Simulation summary

With GGA-PBEsol, we obtain for a (001) slab of HKO3Se in P-1 (11.7 Å slab) a surface energy of 0.10 J/m².
With PET-OMat-S (machine-learned potential), we obtain for a (001) slab of Cu5Pt4 in I4/mmm (3.8 Å slab) a surface energy of 1.79 J/m².
With HSE, we obtain for a (001) slab of Br5InK4 in I4/m (13.1 Å slab) a surface energy of 0.09 J/m².
With LDA, we obtain for a (10-10) slab of InPtU in P-62m (18.9 Å slab) (remark: doubtful: it includes the strain energy of another functional's geometry) a surface energy of 1.71 J/m².
With TM, we obtain for a (11-20) slab of CMgTi2 in R-3m (9.2 Å slab) (remark: doubtful: it includes the strain energy of another functional's geometry) a surface energy of 2.45 J/m².
Calculations on the (100) surface of AgCuAu2Sn2 in Immm (4.0 Å film) with r²SCAN yield a surface energy of 0.71 J/m².
With GGA-PBEsol, we obtain for a (001) slab of Zn3Zr2 in Cmcm (6.3 Å slab) a surface energy of 1.75 J/m².
With GGA-PBEsol, we obtain for a (0001) slab of Al2Pt3 in P6_3/mmc (6.5 Å slab) a surface energy of 1.24 J/m².